Na3ScTi2Se6 in C2/m / DFT (r2SCAN) / nearest neighbours (Ti–Se) 2.62 Å / nearest neighbours (Sc–Se) 2.70 Å / nearest neighbours (Na–Se) 2.94 Å